DFT results

crystal & system & functional & remark & adsorption energy, negative when adsorption is favourable [eV] \\
\hline
CH2F2 on the 2×1 Si(100) surface, each dimer half OH- and half H-terminated, with the OH ends all on one side of the row & not dissociated, surface concentration 0.85E14 cm-2 & rev-vdW-DF2//r2SCAN+rVV10 & not checked against measurements & -0.28 \\
HNEtMe adsorbed on bare Ru(0001) & coverage 0.99 per nm², intact & r2SCAN+rVV10 & this method missed its lab check & -1.63 \\